DFT results

one Pt atom on free-standing monolayer GaSe with one Se vacancy in the upper face by rev-vdW-DF2 on r2SCAN+rVV10 geometries (remark: the same calculation in r2SCAN+rVV10 missed its lab check; the path crosses beside the opening) → energy at the penetration transition state, referenced to the free atom -3.71 eV
β-Si3N4(0001) with NH2 and NH coverages of 6.0 and 6.0 nm⁻², gain peak (mostly the bend of NH bonded to two Si) in the infrared difference spectrum (after less before, reacting groups only, field normal to the surface, 20 cm-1 line width) of the step N-H* + MoF6 → N-MoF5* + HF, cell area 1.5 nm² by r2SCAN+rVV10 (remark: not checked against measurements; the product may have lower forms) → per-cell gain in infrared absorption intensity, given as that of one equally tall line 16 km/mol
one Cs atom on free-standing graphene with a hexavacancy (one ring removed) by rev-vdW-DF2 on r2SCAN+rVV10 geometries (remark: the same calculation in r2SCAN+rVV10 missed its lab check) → adsorption energy at the most stable site, relative to the isolated atom (positive = bound) 3.28 eV, energy at the penetration transition state, referenced to the free atom -2.83 eV, ΔE at the most stable site, relative to an adatom on the defect-free sheet -1.75 eV, energy relative to an adatom on the pristine sheet at the transition state for passing through -1.30 eV
1,2,4-triazole adsorbed on Si(100)-(2×1), with one Cl on each dimer atom, non-dissociative adsorption, θ = 0.85 nm⁻² by r2SCAN+rVV10 → sum of the net atomic Bader charges over the adsorbate 0.01 e, vacuum energy level shift on adsorption 0.28 eV
a-InGaZnO (In:Ga:Zn = 1:3:6), In atom (bonded to 5 O at 2.05 to 2.35 Å), defect-free quenched configuration #1 by HSE06 on r2SCAN geometries (remark: such values missed their lab check, which had only other elements; a learned potential made the glass) → ¹¹⁵In nuclear quadrupole coupling constant (C_Q) 254 MHz
C2H6* ⟶ C2H5* + H* at the Al-terminated (110) facet of γ-phase TiAl by harmonic transition-state theory on rev-vdW-DF2 (remark: this method missed its lab check on barriers; a lower minimum than the products' lies just after the saddle) → log10 of the reverse rate constant in s⁻¹ at 300 °C, per site at unit coverages 1.9
amorphous Ta2O5 film surface with an areal OH density of 4.7/nm², reaction O-H* + MoCl5 → O-MoCl4* + HCl at a full inhibitor layer of acetylacetone (enol) (bound by Hacac + OH* → C5H7O2* + H2O; 3.1 per nm²), 1.27 nm² periodic slab, gas held at 10 Pa by transition-state theory on rev-vdW-DF2//r2SCAN+rVV10 (remark: not checked against measurements; one patch of a glass that a learned potential made; the slab has a lower form; with estimated vibrations) → lg(r_net / s⁻¹) per site, competing pathways excluded, T = 250 °C -4.5, lg(r_net / s⁻¹) per site, competing pathways excluded, T = 400 °C -3.6, lg(r_net / s⁻¹) per site, competing pathways excluded, T = 550 °C -3.0
bare Ir(111) surface, Cl atom (bonded to Mo, and to Ir of the surface; Cl-Mo 2.57 Å, Cl-surface Ir 2.39 Å; one of 2 alike) of intact adsorbed MoCl5, coverage = 0.98/nm2 by r2SCAN ΔSCF on r2SCAN+rVV10 geometries (remark: not checked against measurements; may be in another magnetic state) → Cl 2p3/2 core-level shift (CLS) from Cl bound to H in gas-phase HCl after conversion to the vacuum scale by adding the adsorbate-free surface's work function -4.11 eV, initial-state contribution to the Cl 2p3/2 core-level shift relative to Cl bonded to H in gas-phase HCl, with the work function of the adsorbate-free surface added 0.68 eV, electronic relaxation part of the work-function-corrected chlorine 2p3/2 XPS shift vs. Cl attached to H in HCl vapour (Φ of the adsorbate-free surface added) -4.79 eV
amorphous SiO2 film surface with an areal OH density of 4.1/nm², pentakis(dimethylamido)tantalum adsorbed on a full inhibitor layer of bis(dimethylamino)dimethylsilane (bound by SiMe2(NMe2)2 + H* → SiC4H12N* + C2H7N; 2.1 per nm²), 1.45 nm² periodic slab, gas held at 10 Pa by transition-state theory on r2SCAN+rVV10 (remark: not checked against measurements; one patch of a glass that a learned potential made; the slab has a lower form; with estimated vibrations) → log10 of the fractional coverage of physisorbed or chemisorbed intact molecules in equilibrium with the gas at 250 °C, not counting reactions -8.8
gaseous Fe(CO)4(SMe2)⁺, doublet, cation of: tetracarbonyl(dimethyl sulfide)iron by ωB97X-D3(BJ) → maximum bond angle θ(C-Fe-S) 161 deg
amorphous In-Zn oxide (In:Zn = 1:3), Zn atom (bonded to 4 O; 3.62 Å from the defect) at an O vacancy (charge 0; the missing O was bonded to 1 In and 3 Zn; nearest metals Zn at 1.7 Å, Zn at 1.9 Å, In at 2.2 Å, Zn at 2.4 Å and Zn at 3.1 Å) by DFT-r2SCAN (remark: not checked against measurements; a learned potential made the glass; it may ionize in a larger cell; with the core hole its sign may differ) → initial-state Zn 1s core-level shift (CLS) from the mean Zn binding energy in the defect-free film -0.12 eV, defect-induced initial-state shift in the Zn 1s binding energy of the same atom 0.01 eV
organosilicate glass (SiCOH) with two methyl groups to three Si (modelled as Si27C18O45H54), one Xe atom, at one cell's bottleneck, centred 1.54 Å from the nearest atom of the undisturbed glass, closest contact Xe to H 2.90 Å by PBE0-D3(BJ) on r2SCAN+rVV10 geometries (remark: not checked against measurements; the glass is a bond-switching model) → permeation barrier (highest point on the lowest-barrier path through the glass, relative to the free gas) 0.88 eV, diffusion barrier (highest point on the lowest-barrier path through the glass, relative to the lowest-energy site) 0.97 eV